[r2SCAN+U] Sr2CuFeO5 (space group P4/mmm): formation energy = -2.2 eV per atom
[r2SCAN+rVV10] HfAsTe (space group Immm): computed band gap = 0.0 eV
[r²SCAN] LiMn4As3 (space group I-4m2): maximum atomic magnetic moment μ_max = 3.97 μ_B, saturation magnetisation μ_0M_s = 0.00 T, energy of the lowest non-ferromagnetic order relative to the ferromagnetic state = -392.9 meV per magnetic atom
[r²SCAN] LuU2N3 (space group I4/mmm): density = 13.53 g/cm^3, formation energy with respect to competing phases = 19 meV per atom, energy of cohesion = 6.62 eV per atom, Fermi-level density of states = 0.71 per eV per atom
[r²SCAN] MnFe2NiB2 (space group Fmm2): V/N = 9 Å^3/atom
[HSE] BaPtSn (space group P213): computed band gap = 0.0 eV
[r²SCAN] K3CaHP2O8 (space group C2/m): r2SCAN-calculated ε_inf = 2.47
[r²SCAN] Li2Mn2Hg13O3 (space group P2/m): magnetic moment = 0.0 μB per atom